First-principles data

With PBEsol, we obtain for FrCdCl₃ [Pm3̄m] ([110]–[001] shear strain: +1.5%) a lowest ω_opt(Γ) (< 0 if imaginary) of 44.70 cm-1, an orientationally averaged electronic relative permittivity ε_r,∞ of 3.695 and a long-wavelength refractive index n_∞ averaged over polarisation directions of 1.922.

Calculations on TiSi₃C₄ [P3m1] (under 2.5 GPa) with WC yield a calculated lowest direct bandgap of 1.322 eV.